{"formula": "tetragonal Al4Ru5Mn", "sg": "P4/mmm, tetragonal", "case": "(110) facet, d_slab = 6.3 Å", "xc": "DFT-r2SCAN", "remark": "doubtful: it includes the strain energy of another functional's geometry", "γ_surf [J/m^2]": 2.45}
{"formula": "trigonal InHgCsCl6", "sg": "P312, trigonal", "case": "(11-20) facet, d_slab = 6.8 Å", "xc": "HISS", "remark": "doubtful: it includes the strain energy of another functional's geometry", "γ_surf [J/m^2]": 0.06}
{"formula": "rhombohedral Al2Mo3W3", "sg": "R32, rhombohedral", "case": "(10-10) facet, d_slab = 8.1 Å", "xc": "DFT (LDA)", "remark": "doubtful: it includes the strain energy of another functional's geometry", "γ_surf [J/m^2]": 3.46}
{"formula": "cubic SnOsNbLi", "sg": "F-43m, cubic", "case": "(110) facet, d_slab = 6.7 Å", "xc": "DFT-PBEsol", "γ_surf [J/m^2]": 2.14}